First-principles data

According to r²SCAN, Ba4GaGe3 in Pmm2 has a cell volume per atom of 34 A^3/atom.
According to r²SCAN, Ni15Ti4O24 in P-3m1 has a cell volume per atom of 10 A^3/atom.
According to r²SCAN, Sr5ZnNb36O96 in Pm has a ΔE_f of -2.9 eV per atom.
At the DD-r²SCANH with spin-orbit coupling level, ordered CuAlTe1.5Se0.5 in C2 shows a lowest direct band-to-band transition energy minus band gap in DD-r2SCANH of 0.00 eV.
According to r²SCAN, Sr4CaAu2O8 in I4/mmm has a ΔE_f of -2.2 eV per atom.
At the r²SCAN+U level, MnP4O11 in P21/c (face: (0 1 0)) shows an oxygen evolution overpotential η of 1.01 V, a ΔG_O* − ΔG_OH* of 2.24 eV and an OH* binding free energy ΔG_OH of 1.50 eV.
According to r²SCAN, tetragonal tungsten bronze Ba3Ta5O15 has a ΔE_f of -3.3 eV per atom.
At the r²SCAN level, YIr3 in R-3m shows a magnetic moment of 0.0 μB/atom.
According to r²SCAN, Fe3CoAl4 in P4/mmm (no spin) has a cell volume per atom of 11 A^3/atom.
At the r²SCAN level, the P_{i} defect in Pd3Te4 in C2/m (remark: with one Pd atom pushed out of its site) shows an effective volume of one added phosphorus atom of 15.9 Å³.
At the r²SCAN+U level, Li2Mn3F8 in P-1 shows a maximum magnetic moment on an individual atom of 4.22 Bohr magnetons, a volume magnetization μ_0M of 0.38 T and an E(lowest non-FM order) − E(FM) of -14 meV per magnetic atom.
According to r²SCAN, Sr7Sn3O2 in Cmmm has a magnetic moment of 0.0 μB/atom.